Simulation summary

Formula & Space group & Case & Functional & Remark & Result \\
\hline
anatase titanium dioxide & I4_1/amd & Ti-site Mo, under the most favorable growth conditions for the defect & r²SCAN with HSE06 band edges & further charges may be stable & defect formation energy at the valence band maximum (q = 0) 0.74 eV \\
Ca4TiN4 & P-1 & Ca-site La, Wyckoff 2i, x = 0.26, y = 0.77, z = 0.52, growth conditions giving the defect its lowest formation energy & r²SCAN with HSE06 band edges & further charges may be stable & defect formation energy at the valence band maximum (q = +1) -1.89 eV; defect formation energy at the valence band maximum (q = -1) 3.11 eV \\
Ag2VO2(AsO4) & P-1 & interstitial O, under the most favorable growth conditions for the defect & r²SCAN with HSE06 band edges & - & defect formation energy at the valence band maximum (q = 0) 2.38 eV \\
ordered Hf0.75Zr0.25O2 & P1 & Hf-site Fe, Wyck. 1a, frac. coords. 0.53 0.5 0.94, most defect-favoring growth limit & r²SCAN with HSE06 band edges & - & defect formation energy at the valence band maximum (q = +2) 1.35 eV; defect formation energy at the valence band maximum (q = +1) 0.52 eV; defect formation energy at the valence band maximum (q = 0) 1.78 eV; defect formation energy at the valence band maximum (q = -1) 3.25 eV; defect formation energy at the valence band maximum (q = -2) 6.95 eV; defect formation energy at the valence band maximum (q = -3) 12.28 eV \\
Ga3O3(PO4) & R3m & Ga-site Al, under the most favorable growth conditions for the defect & r²SCAN with HSE06 band edges & - & defect formation energy at the valence band maximum (q = +1) -0.85 eV; defect formation energy at the valence band maximum (q = 0) 0.25 eV \\
BaZr2F10 & C2/c & Zr-site Ta, under the most favorable growth conditions for the defect & r²SCAN with HSE06 band edges & - & defect formation energy at the valence band maximum (q = +1) -5.56 eV; defect formation energy at the valence band maximum (q = 0) 0.92 eV; defect formation energy at the valence band maximum (q = -1) 8.88 eV \\
BaAg2MgV2O8 & P-3 & Ba-site La, chemical potential limit: equilibrium with host decomposition phases & r²SCAN with HSE06 band edges & further charges may be stable & defect formation energy at the valence band maximum (q = +1) -0.83 eV; defect formation energy at the valence band maximum (q = 0) 2.76 eV \\
La2W2O9 & P-1 & Nb on W's site, site 2i at 0.34 0.35 0.8, in the growth that favours it most & r²SCAN with HSE06 band edges & - & defect formation energy at the valence band maximum (q = 0) 1.82 eV; defect formation energy at the valence band maximum (q = -1) 2.89 eV \\
CsTa3O6(SeO3)2 & P-3m1 & Ta-site W, 2d position, fractional coordinates 1/3, 2/3, 0.3, growth conditions that best promote this defect & r²SCAN with HSE06 band edges & - & defect formation energy at the valence band maximum (q = +1) -2.58 eV; defect formation energy at the valence band maximum (q = 0) 0.80 eV; defect formation energy at the valence band maximum (q = -1) 4.75 eV; defect formation energy at the valence band maximum (q = -2) 7.76 eV \\
strontium germanate (SrGeO3) & P-1 & Ge-site Al, Wyckoff 2i, x = 0.24, y = 0.2, z = 0.86, growth conditions giving the defect its lowest formation energy & r²SCAN with HSE06 band edges & - & defect formation energy at the valence band maximum (q = 0) 2.04 eV; defect formation energy at the valence band maximum (q = -1) 3.54 eV \\
germanium monoxide (GeO) & Pca2_1 & Ge-site Er, under the most favorable growth conditions for the defect & r²SCAN+rVV10 with HSE06 band edges & further charges may be stable & defect formation energy at the valence band maximum (q = -3) 9.46 eV \\
silver indium sulfide (AgInS2) & Pna2_1 & interstitial In, under the most favorable growth conditions for the defect & r²SCAN with HSE06 band edges & - & defect formation energy at the valence band maximum (q = +3) -0.80 eV \\